Calculated properties

According to harmonic transition-state theory on RPBE//rev-vdW-DF2, the surface reaction SiI₂OC(CH₃)(CHC(CH₃)(O))(ads) → acac(ads) + SiI₂(ads) on NiSi₂(111) with Si termination (acac: acetylacetonate) (remark: a reactant or product has no intact minimum; further bonds break past the saddle) has a log10(k1/s⁻¹), forward step, T = 200 °C of 1.1, a log10(k1/s⁻¹), forward step, T = 300 °C of 3.4 and a log10(k1/s⁻¹), forward step, T = 400 °C of 5.1.
At the harmonic transition-state theory on r2SCAN+rVV10//rev-vdW-DF2 level, the step in which adsorbed CCHCHCHCC and adsorbed O react to give adsorbed CCCHCHCC and adsorbed OH on Mo(111) (remark: the same calculation in rev-vdW-DF2 missed its lab check on barriers) shows a log10 of the forward rate constant in s⁻¹ at 200 °C, per site at unit coverages of 0.0, a log10 of the forward rate constant in s⁻¹ at 300 °C, per site at unit coverages of 2.3, a log10 of the forward rate constant in s⁻¹ at 400 °C, per site at unit coverages of 3.9 and a log10 of the reverse reaction rate per site in s⁻¹ at unit coverages and 300 °C of 1.4.
According to harmonic transition-state theory on optB88-vdW//rev-vdW-DF2, the reaction Al(C2H5)(Cp)* → Al(Cp)* + C2H5* on Al/Ir-terminated IrAl(110) (remark: the same calculation in rev-vdW-DF2 missed its lab check on barriers; no saddle, as the path falls straight to the products) has a log10(k1/s⁻¹), forward step, T = 200 °C of 1.8, a log10(k1/s⁻¹), forward step, T = 300 °C of 3.9, a log10(k1/s⁻¹), forward step, T = 400 °C of 5.4 and a log10 of the reverse reaction rate per site in s⁻¹ at unit coverages and 300 °C of 4.6.
At the harmonic transition-state theory on RPBE//rev-vdW-DF2 level, C–H bond cleavage in EtCpH* to give (EtCp)* and H* over Ru(101̄5) (EtCpH: 1-ethylcyclopentadiene) shows a log10(k1/s⁻¹), forward step, T = 200 °C of 8.3, a log10(k1/s⁻¹), forward step, T = 300 °C of 9.2, a log10(k1/s⁻¹), forward step, T = 400 °C of 9.9, a log10 of the reverse reaction rate per site in s⁻¹ at unit coverages and 300 °C of 5.1 and a log10 of the reaction probability per incident gas molecule at 300 °C of 0.0.
According to harmonic transition-state theory on RPBE//rev-vdW-DF2, the reaction cyclo[C(CF3)CHC(CF3)OSiHO]* → SiHOC(CF3)(CHC(CF3)(O))* on Ir(211) has a log10(k1/s⁻¹), forward step, T = 200 °C of 5.0, a log10(k1/s⁻¹), forward step, T = 300 °C of 6.4, a log10(k1/s⁻¹), forward step, T = 400 °C of 7.4 and a common logarithm of the rate constant of the back reaction in s⁻¹ at 300 °C of 11.3.
At the harmonic transition-state theory on RPBE//rev-vdW-DF2 level, the reaction Ni(Cp)* → Ni(cyclo[CCHCHCHCH])* + H* on Al/Ni-terminated NiAl(110) shows a log10(k1/s⁻¹), forward step, T = 200 °C of -7.8, a log10(k1/s⁻¹), forward step, T = 300 °C of -4.2, a log10(k1/s⁻¹), forward step, T = 400 °C of -1.7 and a log10 of the reverse reaction rate per site in s⁻¹ at unit coverages and 300 °C of 6.3.
According to harmonic transition-state theory on r2SCAN+rVV10//rev-vdW-DF2, the reaction CF3C(O)2CHC(CF3)O* → hfac* + O* on Rh(111) (hfac: hexafluoroacetylacetonate) (remark: the same calculation in rev-vdW-DF2 missed its lab check on barriers; the slab's lower magnetic state isn't used) has a log10(k1/s⁻¹), forward step, T = 200 °C of 9.7, a log10(k1/s⁻¹), forward step, T = 300 °C of 10.3, a log10(k1/s⁻¹), forward step, T = 400 °C of 10.6 and a log10 of the reverse reaction rate per site in s⁻¹ at unit coverages and 300 °C of 2.2.
According to harmonic transition-state theory on rev-vdW-DF2, MoBr₄* + Si* → MoBr₃* + SiBr* on Si-terminated tetragonal MoSi₂(112) (remark: this method missed its lab check on barriers; a lower path, on which other bonds change too, may exist) has a log10 of the forward rate constant in s⁻¹ at 200 °C, per site at unit coverages of 2.3, a log10 of the forward rate constant in s⁻¹ at 300 °C, per site at unit coverages of 4.1 and a log10 of the forward rate constant in s⁻¹ at 400 °C, per site at unit coverages of 5.3.
According to harmonic transition-state theory on rev-vdW-DF2, the reaction SiHN(CH3)2* → N(CH3)2* + SiH* on Si-terminated PtSi(011) (axes b < a < c) (remark: this method missed its lab check on barriers) has a log10(k1/s⁻¹), forward step, T = 200 °C of 7.7, a log10(k1/s⁻¹), forward step, T = 300 °C of 8.7, a log10(k1/s⁻¹), forward step, T = 400 °C of 9.4 and a log10 of the reverse reaction rate per site in s⁻¹ at unit coverages and 300 °C of 7.5.
According to harmonic transition-state theory on rev-vdW-DF2, the reaction Co(Cp)* → Co* + (Cp)* on Si-terminated CoSi2(111) precovered with 16.1 Si per nm² (slab cell with a surface area of 1.12 nm²) (remark: this method missed its lab check on clean surfaces' barriers) has a log10(k1/s⁻¹), forward step, T = 200 °C of -4.6, a log10(k1/s⁻¹), forward step, T = 300 °C of -1.6, a log10(k1/s⁻¹), forward step, T = 400 °C of 0.6 and a log10 of the reverse reaction rate per site in s⁻¹ at unit coverages and 300 °C of 8.9.
According to harmonic transition-state theory on optB88-vdW//rev-vdW-DF2, the reaction SiOC(CH3)(CHC(CH3)(O))* → acac* + Si* on Ni/Si-terminated NiSi(010) (axes b < a < c) (acac: acetylacetonate) (remark: the same calculation in rev-vdW-DF2 missed its lab check on barriers) has a log10(k1/s⁻¹), forward step, T = 200 °C of 2.7, a log10(k1/s⁻¹), forward step, T = 300 °C of 4.5, a log10(k1/s⁻¹), forward step, T = 400 °C of 5.8 and a log10 of the reverse reaction rate per site in s⁻¹ at unit coverages and 300 °C of 1.5.
At the harmonic transition-state theory on r2SCAN+rVV10//rev-vdW-DF2 level, bond scission in adsorbed CH₂ yielding CH* + H* on the Si/Ti-terminated (131) plane of the C54 polymorph of TiSi₂ (Miller indices for a < b < c) (remark: the same calculation in rev-vdW-DF2 missed its lab check on barriers) shows a log10(k1/s⁻¹), forward step, T = 200 °C of 4.8, a log10(k1/s⁻¹), forward step, T = 300 °C of 6.2, a log10(k1/s⁻¹), forward step, T = 400 °C of 7.3 and a log10 of the reverse reaction rate per site in s⁻¹ at unit coverages and 300 °C of 6.8.
According to harmonic transition-state theory on optB88-vdW//rev-vdW-DF2, the reaction ZrI2* → ZrI* + I* on Si-terminated ZrSi2(021) (axes c < a < b) (remark: the same calculation in rev-vdW-DF2 missed its lab check on barriers) has a log10(k1/s⁻¹), forward step, T = 200 °C of 6.2, a log10(k1/s⁻¹), forward step, T = 300 °C of 7.3, a log10(k1/s⁻¹), forward step, T = 400 °C of 8.0 and a log10 of the reverse reaction rate per site in s⁻¹ at unit coverages and 300 °C of 7.9.
At the harmonic transition-state theory on rev-vdW-DF2 level, the reaction Ti(CH3CH(CH3)O)3(NH3)* → Ti(CH3CH(CH3)O)2(NH3)* + CH3CH(CH3)O* on N/Ti-terminated TiN(100) (remark: this method missed its lab check on barriers) shows a log10(k1/s⁻¹), forward step, T = 200 °C of -1.3, a log10(k1/s⁻¹), forward step, T = 300 °C of 1.2, a log10(k1/s⁻¹), forward step, T = 400 °C of 3.0 and a log10 of the reverse reaction rate per site in s⁻¹ at unit coverages and 300 °C of 7.6.
At the harmonic transition-state theory on RPBE//rev-vdW-DF2 level, AlH(CH₃)* → AlH* + CH₃* on Al-terminated γ-TiAl(110) (remark: no saddle was found on the path) shows a log10(k1/s⁻¹), forward step, T = 200 °C of 7.3, a log10(k1/s⁻¹), forward step, T = 300 °C of 8.4, a log10(k1/s⁻¹), forward step, T = 400 °C of 9.2 and a log10 of the reverse reaction rate per site in s⁻¹ at unit coverages and 300 °C of 11.1.
At the harmonic transition-state theory on optB88-vdW//rev-vdW-DF2 level, the reaction TaF₅* + AlI₂* → TaF₄* + AlFI₂* on the Al-terminated Al₃Ta(110) surface (remark: the same calculation in rev-vdW-DF2 missed its lab check on barriers) shows a log10 of the forward rate constant in s⁻¹ at 200 °C, per site at unit coverages of 11.8, a log10 of the forward rate constant in s⁻¹ at 300 °C, per site at unit coverages of 12.0, a log10 of the forward rate constant in s⁻¹ at 400 °C, per site at unit coverages of 12.2 and a log10 of the reverse reaction rate per site in s⁻¹ at unit coverages and 300 °C of 4.8.